DFT results

r2SCAN+SOC run on MgInCu3Ag in R3m finished: density of states within about 0.2 eV of the Fermi energy = 0.410 states/eV per atom
r2SCAN+SOC run on BaCaCu2Ag2 in P-3m1 finished: density of states within about 0.2 eV of the Fermi energy = 0.360 states/eV per atom
PBEsol+SOC run on Au3 Zr1 in I4/mmm, tetragonal finished: density of states within about 0.2 eV of the Fermi energy = 0.563 states/eV per atom, avg. Fermi velocity vF = 5.072 10⁵ m/s
DFT (r2SCAN) run on Ge1 Ir1 Ti1 in P-6m2, hexagonal, +1.5% uniaxial strain along [0001], other dimensions held finished: density of states within about 0.2 eV of the Fermi energy = 0.707 states/eV per atom, avg. Fermi velocity vF = 3.969 10⁵ m/s, strain energy Es = 3.676 meV per atom, applied uniaxial stress (σ > 0 for tension) = 4.896 GPa
DFT (r2SCAN) run on Al5 Co1 Ti1 in P4/mmm, tetragonal finished: density of states within about 0.2 eV of the Fermi energy = 0.355 states/eV per atom
vdW-DF3-opt2 run on As1 Au5 Y1 in P4/mmm, tetragonal, on the lattice of YPt5As finished: density of states within about 0.2 eV of the Fermi energy = 0.406 states/eV per atom
DFT (r2SCAN) run on Ca1 Ga3 La2 in P4/mmm, tetragonal, +1.2% uniaxial strain along [001] finished: density of states within about 0.2 eV of the Fermi energy = 0.700 states/eV per atom, strain energy Es = 0.658 meV per atom, applied uniaxial stress (σ > 0 for tension) = 0.427 GPa
hybrid DFT (HSE06) run on Au1 Cu3 In2 in Amm2, orthorhombic finished: density of states within about 0.2 eV of the Fermi energy = 0.218 states/eV per atom
HSE12s run on As1 Ca2 Rh3 in R-3m, rhombohedral, +0.5% biaxial strain in the (0001) plane finished: density of states within about 0.2 eV of the Fermi energy = 0.391 states/eV per atom, strain energy Es = 0.593 meV per atom, mean in-plane stress σ∥ (positive = tensile) = 1.012 GPa
WC run on Ge1 Si5 Sn2 in P3m1, trigonal, +1.6% biaxial strain in the (0001) plane (remark: doubtful: the average over energy may be far from the value at the Fermi level itself, and can even change the other way) finished: density of states within about 0.2 eV of the Fermi energy = 0.094 states/eV per atom
LDA (VWN) run on F2 Rb1 in I4/mmm, tetragonal, +1% uniaxial strain along [100] finished: density of states within about 0.2 eV of the Fermi energy = 1.359 states/eV per atom, avg. Fermi velocity vF = 1.284 10⁵ m/s
DFT (PBEsol) run on Co1 Ta2 in I4/mcm, tetragonal, -2% biaxial strain in the (001) plane finished: density of states within about 0.2 eV of the Fermi energy = 0.806 states/eV per atom, strain energy Es = 17.49 meV per atom, mean in-plane stress σ∥ (positive = tensile) = -9.517 GPa
r2SCAN+SOC run on Ag1 Cu2 Hf3 in P4/mmm, tetragonal finished: density of states within about 0.2 eV of the Fermi energy = 1.279 states/eV per atom
optB88-vdW run on Hf3Te2 in I4/mmm finished: density of states within about 0.2 eV of the Fermi energy = 0.562 states/eV per atom
HISS run on Ba1 Ga3 Mg1 in I4mm, tetragonal finished: density of states within about 0.2 eV of the Fermi energy = 0.269 states/eV per atom
N12 run on RhIn2 in I4/mcm (remark: doubtful) finished: density of states within about 0.2 eV of the Fermi energy = 0.520 states/eV per atom
BEEF-vdW run on Al3 Zn1 in C2/m, monoclinic finished: density of states within about 0.2 eV of the Fermi energy = 0.368 states/eV per atom, avg. Fermi velocity vF = 12.30 10⁵ m/s
DFT (r2SCAN) run on Ge1 La1 P1 Ru2 in I4mm, tetragonal, on the lattice of SrRu2GeP finished: density of states within about 0.2 eV of the Fermi energy = 0.446 states/eV per atom, Drude plasma energy ħω_p averaged over directions = 3.797 eV, free-carrier plasma energy in the ab plane = 3.073 eV, Drude plasma energy ħω_p along the c axis = 4.936 eV, direction-averaged ρλ = 17.78 10⁻¹⁶ Ω m², resistivity–mean free path product in the basal plane = 24.22 10⁻¹⁶ Ω m²
vdW-DF-cx run on AgCuZn4 in C2/m finished: density of states within about 0.2 eV of the Fermi energy = 0.214 states/eV per atom
hybrid DFT (HSE06) run on Ga1 La1 Si1 in P-6m2, hexagonal finished: density of states within about 0.2 eV of the Fermi energy = 0.210 states/eV per atom, avg. Fermi velocity vF = 4.853 10⁵ m/s
WC run on Au4 Sc1 Y1 in C2/m, monoclinic finished: density of states within about 0.2 eV of the Fermi energy = 0.360 states/eV per atom
N12 run on TiNbCN in R-3m finished: density of states within about 0.2 eV of the Fermi energy = 0.366 states/eV per atom
MS2 run on Co1 Ir1 V1 in P63/mmc, hexagonal, +1.5% biaxial strain in the (0001) plane, other dimensions held finished: density of states within about 0.2 eV of the Fermi energy = 0.675 states/eV per atom
DFT (r2SCAN) run on N1 Sc2 in P63mc, hexagonal finished: density of states within about 0.2 eV of the Fermi energy = 0.706 states/eV per atom, Drude plasma energy ħω_p averaged over directions = 2.947 eV, free-carrier plasma energy in the ab plane = 3.177 eV, Drude plasma energy ħω_p along the c axis = 2.421 eV, direction-averaged ρλ = 16.29 10⁻¹⁶ Ω m², resistivity–mean free path product in the basal plane = 14.88 10⁻¹⁶ Ω m²